With transition-state theory on HSE06-D3(BJ) on r2SCAN+rVV10 geometries, we obtain for one Cl atom on a free-standing h-BN sheet one atomic layer thick with a hole made by removing one six-membered ring, its 6 edge atoms each bearing a single H (remark: not checked against measurements; rough, by a factor of ten or more; no tunnelling) a log₁₀ of the rate in s⁻¹ of crossing the membrane's permeation barrier from the landing site (T = 25 °C) of 0.7 and a log₁₀ of the rate in s⁻¹ of crossing the membrane's permeation barrier from the landing site (T = 400 °C) of 7.5. Calculations on one Ar atom on free-standing monolayer 1H-MoS2 with a vacancy of one Mo and three of its S neighbours (cut from the upper face) with transition-state theory on r2SCAN+rVV10 (remark: not checked against measurements; the defect has reconstructed, with an atom moved to another site; rough, by a factor of ten or more; no tunnelling) yield a per-pore rate of crossing the membrane barrier as log₁₀(r/s⁻¹), from the free gas at 25 °C and 1 bar of -62.5, a log10(prefactor/s⁻¹) for single-pore barrier crossing from the gas (p = 1 bar, T = 25 °C) of 5.8, a per-pore rate of crossing the membrane barrier as log₁₀(r/s⁻¹), from the free gas at 400 °C and 1 bar of -24.2 and a log10(prefactor/s⁻¹) for single-pore barrier crossing from the gas (p = 1 bar, T = 400 °C) of 6.0. With transition-state theory on RPBE-D3(0) on r2SCAN+rVV10 geometries, we obtain for one Ne atom on free-standing monolayer 1H-MoS2 with a vacancy of one Mo and all its six S neighbours (remark: not checked against measurements; the empty opening is metastable; rough, by a factor of ten or more; no tunnelling) a per-pore rate of crossing the membrane barrier as log₁₀(r/s⁻¹), from the free gas at 25 °C and 1 bar of -1.0 and a per-pore rate of crossing the membrane barrier as log₁₀(r/s⁻¹), from the free gas at 400 °C and 1 bar of 3.4. Calculations on a single Br atom with free-standing graphene containing one Stone-Wales defect with transition-state theory on HSE06-D3(BJ) on r2SCAN+rVV10 geometries (remark: not checked against measurements; bonds of the sheet break open; the atom probably desorbs more easily than it passes; rough, by a factor of ten or more; no tunnelling) yield a log₁₀ of the rate in s⁻¹ of crossing the membrane's permeation barrier from the landing site (T = 25 °C) of -115.8 and a log₁₀ of the rate in s⁻¹ of crossing the membrane's permeation barrier from the landing site (T = 400 °C) of -45.1.